First-principles data

Si0.5Ge0.5(100) surface in which each Si–Ge dimer has OH on Si and H on Ge, with the OH alternating between the two sides of the row, MoOCl4 adsorbed, cell footprint 1.22 nm², gas pressure set to 10 Pa
functional: transition-state theory on r²SCAN+rVV10
remark: not checked against measurements; an electron probably moves on adsorption; one random arrangement of the alloy
log10 of the equilibrium fractional coverage of the molecular (non-dissociated) precursor state at 250 °C, ignoring its reactions: 0.0